First-principles data

Within ωB97M-V/SMD//B3LYP-D4 with no outer waters, aqueous [ReO3(C2H4O2)(OH)] (distorted trigonal bipyramidal, singlet, ligand bound by 1 carboxyl O, protonated at carboxyl O; ligand, in any protonation state: acetate) is found to have a WBI(Re–O_carboxyl) of 0.13, a lowest Re–oxo Wiberg bond index of 1.51, a Re–O(oxo) Wiberg bond order (max.) of 1.58 and a Wiberg bond order of the Re–hydroxide bond of 0.79.